{"formula": "F at an interstitial site in amorphous In-Ga-Zn oxide (In:Ga:Zn = 2:3:1 at. ratio)", "case": "mean value over the sites", "xc": "r²SCAN + transition-state theory", "remark": "a learned potential made the glass; not checked against measurements; a lower hop is often missed; one hop doesn't show how mobile it is", "log10 of the lowest-barrier hop's rate per second (charge -1, F moves to another place, at 100 °C)": -2.1, "log10 of the lowest-barrier hop's rate per second (charge -1, F moves to another place, at 250 °C)": 2.1, "log10 of the lowest-barrier hop's rate per second (charge -1, F moves to another place, at 400 °C)": 4.5}
{"formula": "O vacancy in amorphous In-Ga-Sn-Zn oxide (In:Ga:Sn:Zn = 2:1:1:2)", "case": "mean value over the sites", "xc": "HISS + transition-state theory with r²SCAN prefactors", "remark": "a learned potential made the glass; not checked against measurements; leaves out hops that are too fast for the theory, which lowers the mean", "log10 of the lowest-barrier hop's rate per second (charge +2, the vacancy moves, at 100 °C)": 4.2, "log10 of the lowest-barrier hop's rate per second (charge +2, the vacancy moves, at 250 °C)": 6.7, "log10 of the lowest-barrier hop's rate per second (charge +2, the vacancy moves, at 400 °C)": 8.0}
{"formula": "molecular H2 at an interstitial site in a-Ga-Zn-O (Ga:Zn atomic ratio 2:1)", "case": "sites beside voids, averaged", "xc": "DD-PBE0 + transition-state theory with r²SCAN prefactors", "remark": "a learned potential made the glass; not checked against measurements", "log10 of the lowest-barrier hop's rate per second (charge 0, H2 moves to another place, at 100 °C)": 1.9, "log10 of the lowest-barrier hop's rate per second (charge 0, H2 moves to another place, at 250 °C)": 4.8, "log10 of the lowest-barrier hop's rate per second (charge 0, H2 moves to another place, at 400 °C)": 6.3}
{"formula": "an O vacancy holding one H in amorphous In-Sn-Zn oxide (In:Sn:Zn = 4:1:1)", "case": "mean over sites", "xc": "r²SCAN + transition-state theory", "remark": "a learned potential made the glass; not checked against measurements; in r2SCAN it would probably ionise first at some sites", "log10 of the lowest-barrier hop's rate per second (charge +1, H moves among the metals, at 100 °C)": -6.8, "log10 of the lowest-barrier hop's rate per second (charge +1, H moves among the metals, at 250 °C)": -1.1, "log10 of the lowest-barrier hop's rate per second (charge +1, H moves among the metals, at 400 °C)": 2.1}
{"formula": "hydrogen interstitial defect in a-Sn-Zn-O, Sn/Zn = 1/2", "case": "mean value over the sites", "xc": "DD-PBE0 + transition-state theory with r²SCAN prefactors", "remark": "a learned potential made the glass; not checked against measurements; leaves out hops that are too fast for the theory, which lowers the mean", "log10 of the lowest-barrier hop's rate per second (charge +1, the proton moves to another O, at 100 °C)": 5.4, "log10 of the lowest-barrier hop's rate per second (charge +1, the proton moves to another O, at 250 °C)": 7.6, "log10 of the lowest-barrier hop's rate per second (charge +1, the proton moves to another O, at 400 °C)": 8.7}
{"formula": "oxygen vacancy (V_O) in amorphous indium germanium oxide with In:Ge = 5:1", "case": "mean value over the sites", "xc": "DD-PBE0 + transition-state theory with r²SCAN prefactors", "remark": "a learned potential made the glass; not checked against measurements; only 10 of 24 sites gave a value; in r2SCAN it would probably ionise first at most sites; a larger cell would probably lower r2SCAN's barrier at most sites", "log10 of the lowest-barrier hop's rate per second (charge 0, the vacancy moves, at 100 °C)": -12.5, "log10 of the lowest-barrier hop's rate per second (charge 0, the vacancy moves, at 250 °C)": -4.9, "log10 of the lowest-barrier hop's rate per second (charge 0, the vacancy moves, at 400 °C)": -0.6}
{"formula": "chlorine interstitial defect in a-Ga-Zn-O, Ga/Zn = 1/1", "case": "mean value over the sites", "xc": "r²SCAN + transition-state theory", "remark": "a learned potential made the glass; not checked against measurements; a lower hop is often missed; one hop doesn't show how mobile it is", "log10 of the lowest-barrier hop's rate per second (charge -1, Cl moves to another place, at 100 °C)": -5.0, "log10 of the lowest-barrier hop's rate per second (charge -1, Cl moves to another place, at 250 °C)": 0.1, "log10 of the lowest-barrier hop's rate per second (charge -1, Cl moves to another place, at 400 °C)": 2.9}
{"formula": "oxygen vacancy (V_O) in amorphous indium gallium oxide with In:Ga = 1:5", "case": "mean value over the sites", "xc": "HSE06 (relaxed in HSE06) + transition-state theory with r²SCAN prefactors", "remark": "a learned potential made the glass; not checked against measurements; leaves out hops that are too fast for the theory, which lowers the mean", "log10 of the lowest-barrier hop's rate per second (charge +2, the vacancy moves, at 100 °C)": 2.3, "log10 of the lowest-barrier hop's rate per second (charge +2, the vacancy moves, at 250 °C)": 5.3, "log10 of the lowest-barrier hop's rate per second (charge +2, the vacancy moves, at 400 °C)": 7.0}